DFT results

LaBi(100) (Fm-3m) on SrGd2O4(001) (Pnma) was studied in r2SCAN+rVV10, where its shortest distance across the interface equals 2.39 Å and its dipole potential step across the interface equals 0.968 eV.

ThSe(100) (Fm-3m) on Ni3Sn4(001) (C2/m) was studied in r2SCAN+rVV10, where its work of separation equals 1.70 J/m^2, its shortest distance across the interface equals 2.47 Å and its ΔΦ (ThSe relative to Ni3Sn4) equals -1.83 eV.